{"compound": "monoclinic HfO2", "space_group": "P21/c", "system": "C on O's site next to W on Hf's site, charge +1, spin 1/2, on the O site with 4 Hf at a mean 2.20 Å, about C1 symmetry, nucleus: W with 6 O at 1.89 to 2.25 Å and 1 C at 1.91 Å, part of the defect, 1.91 Å from the atom with the most spin", "method": "r2SCAN on HSE06 geometries", "remark": "transition-metal guests' couplings missed their lab check; this charge is never the stable one; the isotropic part lacks core polarization; in a test radical the isotropic part was over 25% off the all-electron value", "dipolar hyperfine constant T(¹⁸³W) (A∥ = A_iso + 2T) [MHz]": 2.52}
{"compound": "C", "space_group": "No. 227", "system": "substitutional W, charge -1, spin 1/2, about D2d symmetry, nucleus: W with 12 C at 1.86 to 2.60 Å, part of the defect and with the most spin", "method": "PBEsol on HSE06 geometries", "remark": "transition-metal guests' couplings missed their lab check; the orbital term is left out, and may be large; the isotropic part lacks core polarization", "dipolar hyperfine constant T(¹⁸³W) (A∥ = A_iso + 2T) [MHz]": 23.1}
{"compound": "wurtzite GaN", "space_group": "No. 186", "system": "W-on-Ga substitution, charge +1, spin 1, about C3v symmetry, nucleus: W with 4 N at 1.98 to 2.03 Å, part of the defect and with the most spin", "method": "HSE", "remark": "transition-metal guests' couplings missed their lab check; the orbital term is left out, and may be large; the isotropic part lacks core polarization; in a test radical the isotropic part was over 25% off the all-electron value", "dipolar hyperfine constant T(¹⁸³W) (A∥ = A_iso + 2T) [MHz]": 5.17}
{"compound": "InGaZnO4", "space_group": "No. 10", "system": "W-Zn pair (W_In–Zn_Ga), Ga and Zn ordered in rows, charge 0, spin 1, on the In site with 6 O at a mean 2.19 Å, about Cs symmetry, nucleus: W with 6 O at 2.02 to 2.14 Å, part of the defect and with the most spin", "method": "r2SCAN on HSE06 geometries", "remark": "transition-metal guests' couplings missed their lab check; sensitive to the k-mesh; rough, as it's sensitive to the k-mesh; the orbital term is left out, and may be large; the isotropic part lacks core polarization; in a test radical the isotropic part was over 25% off the all-electron value", "dipolar hyperfine constant T(¹⁸³W) (A∥ = A_iso + 2T) [MHz]": 13.8}
{"compound": "HfZrO4", "space_group": "No. 7", "system": "W-vacancy pair (W_Hf–V_O), polar orthorhombic phase, Hf and Zr in alternate (001) planes, charge +1, spin 1/2, on the O site with 2 Hf and 2 Zr at a mean 2.19 Å, about C1 symmetry, nucleus: W with 6 O at 1.94 to 2.16 Å, part of the defect and with the most spin", "method": "r2SCAN on HSE06 geometries", "remark": "transition-metal guests' couplings missed their lab check; the orbital term is left out, and may be large; the isotropic part lacks core polarization; in a test radical the isotropic part was over 25% off the all-electron value", "dipolar hyperfine constant T(¹⁸³W) (A∥ = A_iso + 2T) [MHz]": -27.2}